Computed values

When Rb3BaMg2F9 (P-3m1, no. 164) is calculated with r2SCAN, the energy spacing of the two uppermost valence bands is 0.00 eV.

When Ba2Ca(VO)2(PO4)4 (Pc) is calculated with r2SCAN, the energy spacing of the two uppermost valence bands is 0.00 eV.

When Ba3(PO4)2 (R-3m, no. 166) is calculated with r2SCAN, the energy spacing of the two uppermost valence bands is 0.00 eV.

We ran r2SCAN+rVV10 on K2TmSbTe4 (P2/m, no. 10) and found that its energy spacing of the two uppermost valence bands is 0.26 eV.